Simulation summary

formula, symmetry, method, computed Eg^SOC [eV]
tetragonal Ru4TaZr5, P4/mmm, DFT (r2SCAN), 0.00
Ac2RhCl, R-3m, r²SCAN+rVV10, 0.00
NbRh2Pt6, P42/mnm, DFT (r2SCAN), 0.00
Fe7Pt6, R-3m, DFT (r2SCAN), 0.00